Calculated properties

HISS gives YScCu2O4 in P-3m1 a calculated minimum direct energy gap of 4.497 eV. r2SCAN+D3(BJ)-ATM predicts that an atomically thin sheet of Pd2GeO6 in #12 (3L) has a calculated minimum direct energy gap of 1.913 eV. HSE06+D3 predicts that an atomically thin sheet of SnTeS4 in #10 (4L) has a calculated minimum direct energy gap of 1.618 eV. TM predicts that the potassium platinum hydride K2PtH4 in #136 has a calculated minimum direct energy gap of 3.150 eV. HSE06 predicts that the (11-20) facet of titanium indium sulfide Ti3InS6 in #148 (thickness t = 5.8 Å) (remark: doubtful) has a calculated minimum direct energy gap of 0.430 eV. HISS+SOC predicts that the (100) facet of cesium silver copper bromide Cs2AgCuBr6 in #139 (thickness t = 3.7 Å) has a calculated minimum direct energy gap of 1.511 eV. r2SCAN+rVV10 predicts that an atomically thin sheet of barium bismuth oxide BaBi2O4 in #166 (2L) has a calculated minimum direct energy gap of 2.998 eV. optB88-vdW gives Hf2S3Se in Pm a calculated minimum direct energy gap of 1.030 eV. HSE06 predicts that the (010) facet of ordered Ga0.6Al0.4P0.8Sb0.2 in #8 (thickness t = 3.9 Å) has a calculated minimum direct energy gap of 2.613 eV. WC predicts that the (10-10) facet of barium thallium antimonide BaTlSb in #186 (thickness t = 4.2 Å) has a calculated minimum direct energy gap of 0.670 eV. HSE06 gives the (101) surface of BaNiAuP in P4/nmm (3.7 Å film) a calculated minimum direct energy gap of 0.862 eV. r2SCAN predicts that the (010) facet of ordered Mg0.5Zn0.5Te in #33 (thickness t = 17.7 Å) has a calculated minimum direct energy gap of 2.704 eV. TASK predicts that the potassium sodium niobium selenide K2NaNbSe4 in #121 has a calculated minimum direct energy gap of 2.443 eV. PBEsol gives sodium aurate (NaAuO2) in #63 a calculated minimum direct energy gap of 1.607 eV. vdW-DF2 gives the (010) facet of ordered In0.6Al0.4P0.6Sb0.4 in #8 (thickness t = 8.4 Å) a calculated minimum direct energy gap of 1.331 eV. PBEsol gives the (001) facet of yttrium silver tin telluride YAgSnTe3 in #11 (thickness t = 9.4 Å) a calculated minimum direct energy gap of 1.223 eV.